Simulation summary

Within DFT-HSE06, Pb2TiF8 (space group C2/m) (constrained to the Sn2TiF8 lattice) is found to have a calculated smallest direct gap of 4.300 eV.
Within r2SCAN+D3(BJ)+SOC, Nb2ZnCl6 (space group C2/m) is found to have a volume of 20.6 Å³ per atom.
ZrSn3S8 (space group R-3m) was studied in r2SCAN+D3(BJ), where its mean electron mass equals 0.44 electron masses.
Within mBJ, In2GeTe (space group I-42d) is found to have a mean electron mass of 0.04 electron masses.
Within DFT-PBEsol, TaRhPtPd (space group I-4m2) is found to have an elastic constant C13 of 221.0 GPa, an elastic constant C33 of 399.9 GPa, an elastic constant C44 of 154.2 GPa, a Drude plasma energy (mean over directions) of 4.677 eV, a Drude plasma energy (in the basal plane) of 4.419 eV and a Drude plasma energy (along c) of 5.155 eV.
ordered Ga0.25Al0.25In0.5Sb0.25As0.75 (space group Pmm2) was studied in r2SCANh, where its calculated smallest direct gap equals 1.058 eV.
Within PET-MAD-S 1.6 (machine-learned potential), Al3As2Sb (space group P3m1) is found to have a shear modulus (Hill average) of 34.81 GPa, a Young's modulus (Hill average) of 88.03 GPa, an elastic constant C11 of 110.7 GPa, an elastic constant C12 of 42.09 GPa, an elastic constant C13 of 30.07 GPa and an elastic constant C33 of 135.3 GPa.
Within r2SCAN+rVV10, VCr7 (space group I4/mmm) is found to have a volume of 11.4 Å³ per atom.
ordered Cs0.5K0.5Cl (space group R-3m) was studied in SCAN0, where its calculated band gap equals 5.46 eV.
Within optPBE-vdW, Ti2CuGe (space group P4/mmm) (biaxially strained by -1% in the (001) plane) is found to have a density of states within about 0.2 eV of the Fermi level of 1.013 states/eV per atom, a mean Fermi velocity of 2.603 10⁵ m/s, an energy relative to the unstrained cell of 1.065 meV/atom and a mean in-plane stress, positive in tension of -1.092 GPa.
Within AM05, TiTa2W3 (space group P4/mmm) (remark: doubtful: it includes the strain energy of another functional's geometry) is found to have an energy of formation of -0.03 eV per atom.
Ti2RhC (space group P6_3/mmc) was studied in DFT-HSE06, where its density of states within about 0.2 eV of the Fermi level equals 0.341 states/eV per atom.
Be2CdZn2Te5 (space group R3m) was studied in DFT-HSE06 (remark: doubtful: it includes the strain energy of another functional's geometry), where its energy of formation equals -0.51 eV per atom.
Within PET-OMAD-S (machine-learned potential), Pd4Au (space group Immm) (biaxially strained by +1.5% in the (010) plane) (remark: without LO-TO splitting) is found to have a top optical phonon of 210 cm⁻¹.
Within HISS, Zr3GeO8 (space group I-42m) (+2.25% shear, axes [001] and [110]) is found to have a calculated smallest direct gap of 6.847 eV.
Within PBEsol+DMFT, ordered Ba0.5Ca0.5Mo2O4 (space group Amm2) (under uniaxial strain of +2.4% in the [001] direction) is found to have a largest lasting moment of a d shell in the paramagnet of 0.791 μB, a largest instantaneous moment of a d shell of 1.738 μB and a mass enhancement of the quasiparticles of 2.960.